Calculated properties

Calculations on electrons as charge carriers in K₂O₃Zr (Pnma, No. 62) with HSE06 + SOC yield a Seebeck coefficient at 900 K (doping 1e+18 per cm³) of -557 μV/K, a Seebeck coefficient at 900 K (doping 1e+19 per cm³) of -360 μV/K and a Seebeck coefficient at 900 K (doping 1e+20 per cm³) of -175 μV/K.
With HSE06 + SOC, we obtain for GeI₂La₂ (P3̄m1, No. 164) a undoped Seebeck coefficient (a, 300 K) of -568 μV/K, a undoped Seebeck coefficient (a, 600 K) of -326 μV/K, a undoped Seebeck coefficient (a, 900 K) of -232 μV/K, a undoped Seebeck coefficient (c, 300 K) of -889 μV/K, a undoped Seebeck coefficient (c, 600 K) of -528 μV/K and a undoped Seebeck coefficient (c, 900 K) of -375 μV/K.
Calculations on YScN2 (R-3m) (at 600 K) with r²SCAN yield a frequency below which heat is carried (50%) of 124 cm-1 and a frequency below which heat is carried (90%) of 367 cm-1.
With r2SCAN + SOC, we obtain for Se₂TeZn₃ (Cc, No. 9) a undoped carriers of each sign (900 K) of 8.6e+14 per cm³.
Calculations on holes in chalcopyrite CuGaSe2 (I-42d) with HSE06 + SOC yield a Seebeck coefficient at 600 K (doping 1e+18 per cm³) of 601 μV/K, a Seebeck coefficient at 600 K (doping 1e+19 per cm³) of 406 μV/K, a Seebeck coefficient at 600 K (doping 1e+20 per cm³) of 228 μV/K and a Seebeck coefficient at 600 K (doping 1e+21 per cm³) of 102 μV/K.
Calculations on holes in Be₂(BO₃)(OH)·H₂O (P1, No. 1) with HSE06 + SOC yield a Seebeck coefficient at 300 K (doping 1e+18 per cm³) of 740 μV/K, a Seebeck coefficient at 300 K (doping 1e+19 per cm³) of 542 μV/K, a Seebeck coefficient at 300 K (doping 1e+20 per cm³) of 348 μV/K and a Seebeck coefficient at 300 K (doping 1e+21 per cm³) of 179 μV/K.
Calculations on O₁₁Sr₃Te₄ (P1̄, No. 2) with r²SCAN yield a mean longitudinal polar phonon of 39 meV.
With r²SCAN, we obtain for AlIn₂N₃ (Cmc2₁, No. 36) a rms displacement along one axis at 298 K (In) of 0.067 Å, a rms displacement along one axis at 298 K (Al) of 0.062 Å and a rms displacement along one axis at 298 K (N) of 0.070 Å.
Calculations on Cu₇Ge (Fm3̄m, No. 225) with r²SCAN yield a resistivity rise at 300 K of 0.36 % per K, a resistivity at 77 K of 1.0 μΩ cm, a resistivity of 8nm wire along best of three axes at 300 K of 22 μΩ cm, a current weighted mean free path at 300 K of 19 nm, a Drude lifetime at 300 K of 20 fs and an electronic thermal conductivity by Wiedemann Franz at 300 K of 120 W/(m K).
Calculations on MgO₅Se₂ (Pbcn, No. 60) (T = 300 K) with r²SCAN yield a lattice thermal conductivity (a) of 3.8 W/(m K), a lattice thermal conductivity (b) of 2.3 W/(m K) and a lattice thermal conductivity (c) of 3.1 W/(m K).
With HSE06 + SOC, we obtain for electrons in SrLa2O4 (Cmcm) a highest power factor over relaxation time (300 K) of 4.4 ×10¹⁰ W/(m K² s), a highest power factor over relaxation time (600 K) of 12 ×10¹⁰ W/(m K² s) and a highest power factor over relaxation time (900 K) of 21 ×10¹⁰ W/(m K² s).
Calculations on holes in K3BAs2 (C2/c) with HSE06 + SOC yield a highest power factor over relaxation time (with a coefficient of at least 100 microvolt per K, 300 K) of 4.3 ×10¹⁰ W/(m K² s).